DFT results

Formula & Space group & System & Theory & Remark & Result \\
\hline
Ru$_2$B$_3$ & No. 194 & +2% (10$\bar{1}$0) biaxial strain & DFT-LDA & - & DOS within ~0.2 eV of E$_F$ 0.221 states/eV per atom; strain energy per atom 15.09 meV atom⁻¹; average in-plane normal stress (+ tensile, − compressive) 13.06 GPa \\
Ti$_4$VCN$_4$ & No. 71 & (001) biaxial strain, ε$_∥$ = -1.5%, ε$_⊥$ = 0 & LAK & - & DOS within ~0.2 eV of E$_F$ 0.426 states/eV per atom \\
Ti$_3$CoPd$_2$Ge$_3$ & No. 38 & - & DFT (PBEsol) & - & DOS within ~0.2 eV of E$_F$ 0.772 states/eV per atom \\
NaLaTa$_2$O$_6$ & No. 123 & -1% (110) biaxial strain & DFT (PBEsol) & - & DOS within ~0.2 eV of E$_F$ 0.260 states/eV per atom; strain energy per atom 2.792 meV atom⁻¹; average in-plane normal stress (+ tensile, − compressive) -3.369 GPa \\
NiHgF$_3$ & No. 221 & - & DFT-LDA & - & DOS within ~0.2 eV of E$_F$ 0.726 states/eV per atom; spin polarisation near the Fermi level -15.53 %; maximum local spin moment 1.584 μ_B \\
Mn$_3$IrN & No. 221 & - & LAK & doubtful & DOS within ~0.2 eV of E$_F$ 1.260 states/eV per atom \\
zinc-blende WN & - & - & SCAN & - & DOS within ~0.2 eV of E$_F$ 0.908 states/eV per atom; average Fermi velocity 4.906 10⁵ m/s \\
LiZrNbAg & No. 25 & +2% (100) biaxial strain & WC & - & DOS within ~0.2 eV of E$_F$ 1.008 states/eV per atom \\
Cs2CuF4 & I4/mmm & - & optB88-vdW & - & DOS within ~0.2 eV of E$_F$ 0.551 states/eV per atom; maximum local spin moment 0.000 μ_B \\
PdNiGeSi & No. 26 & - & DFT (PBE) & - & DOS within ~0.2 eV of E$_F$ 0.284 states/eV per atom \\
WMoC$_2$O$_2$ & No. 8 & uniaxially strained by -1% along [010] & PBE+D3(BJ) & - & DOS within ~0.2 eV of E$_F$ 0.285 states/eV per atom; strain energy per atom 1.660 meV atom⁻¹; axial stress under uniaxial loading (tensile positive) -4.523 GPa \\
NaSrHg$_2$ & No. 225 & - & DFT-LDA & - & DOS within ~0.2 eV of E$_F$ 0.762 states/eV per atom; average Fermi velocity 5.767 10⁵ m/s \\
ordered Zr$_{0.5}$Ti$_{0.5}$N & No. 166 & uniaxially strained by -3.6% along [11$\bar{2}$0] & DFT (PBEsol) & - & DOS within ~0.2 eV of E$_F$ 0.387 states/eV per atom \\
orthorhombic PtSi & - & +2% (001) biaxial strain & r2SCAN meta-GGA & - & DOS within ~0.2 eV of E$_F$ 0.226 states/eV per atom \\
Hf$_2$P$_3$I$_3$ & No. 6 & - & DFT-LDA & - & DOS within ~0.2 eV of E$_F$ 0.190 states/eV per atom \\
KBiRu$_2$O$_6$ & No. 123 & - & vdW-DF2 & - & DOS within ~0.2 eV of E$_F$ 0.585 states/eV per atom \\